DFT-r2SCAN gives Be incorporated on the Si sublattice next to the O interstitial in 4H-CSi (P6₃mc, hexagonal) (4H polytype, charge -2, Cs symmetry, local vibrational mode: the highest of 5, mainly a stretch of C-O) a ν_harm(¹⁸O) − ν_harm(¹⁶O) for isotopic substitution of the defect O of -30.4 cm⁻¹ and a ¹²C→¹³C isotope shift of the harmonic frequency for one C atom 1.42 Å from the defect's O of -19.6 cm⁻¹.